We ran DFT-PBE on Ag3Cu2In (P-6m2) (+1.5% biaxial strain in the (0001) plane) and found that its strain perpendicular to the (0001) plane is -1.109 %.
We ran DFT-PBEsol on ordered Ta₀.₅Nb₀.₅Co₂ (R-3m) ((0001) biaxial strain, ε = +4.5%) and found that its strain perpendicular to the (0001) plane is -2.996 %.
When SnPbSi₆ (R3m) ((0001) biaxial strain, ε = -0.5%) is calculated with DFT-PBE, the strain perpendicular to the (0001) plane is 0.244 %.
When neodymium oxyselenide (Nd₂O₂Se) (P-3m1) ((0001) biaxial strain, ε = +1%) is calculated with DFT-PBE, the strain perpendicular to the (0001) plane is -0.754 %.
We ran DFT-PBE on Li2GeTeO6 (R3) (+1% biaxial strain in the (0001) plane) and found that its strain perpendicular to the (0001) plane is -0.586 %.
When HfWN₂ (P-6m2) ((0001) biaxial strain, ε = +1.2%) is calculated with DFT-PBE, the strain perpendicular to the (0001) plane is -1.123 %.
We ran rev-vdW-DF2 on Sc₂Ge₂Te₅ (P-3m1) ((0001) biaxial strain, ε = +1.5%) and found that its strain perpendicular to the (0001) plane is -1.067 %.
We ran DFT-r2SCAN on ordered Hf₁.₅Ti₀.₅NbN₃ (P-3m1) ((0001) biaxial strain, ε = +0.75%) and found that its strain perpendicular to the (0001) plane is -0.682 %.
We ran DFT-r2SCAN on MoSn3S8 (R-3m) (+1.2% biaxial strain in the (0001) plane) and found that its strain perpendicular to the (0001) plane is -0.510 %.
When PtPdSi (P-62m) ((0001) biaxial strain, ε = -0.5%) is calculated with DFT-PBE, the strain perpendicular to the (0001) plane is 0.793 %.
When YLuSe₂F₂ (R-3m) ((0001) biaxial strain, ε = +0.8%) is calculated with DFT-PBE, the strain perpendicular to the (0001) plane is -0.368 %.
We ran PBE+D3(BJ) on nevskite (bismuth monoselenide) ((0001) biaxial strain, ε = +0.8%) and found that its strain perpendicular to the (0001) plane is -0.938 %.